SiO₂ on (110)-oriented Si, Si dangling bond (backed by three Si, a centre of the Pb family) near the interface, 0.9 Å into the Si from interface 1, total charge 0, reaction: Si• + HCl → Si-Cl + H; r2SCAN (remark: one path at one site in one model; the released atom ends up bonded, not free; not checked against measurements); energy of the initial state relative to the neutral dangling bond alone and HCl in the gas 0.87 eV; energy of the transition state relative to the neutral dangling bond alone and HCl in the gas 1.05 eV; energy of the final state relative to the neutral dangling bond alone and HCl in the gas -0.14 eV; reaction energy from separated reactants to separated products 0.72 eV